DFT results

compound; symmetry; method; remark; heat of formation [eV per atom]
NbPt2Ge3; Pm; r²SCAN; -; -0.37
MnAlH6; R-3; LDA; doubtful: it includes the strain energy of another functional's geometry; 0.08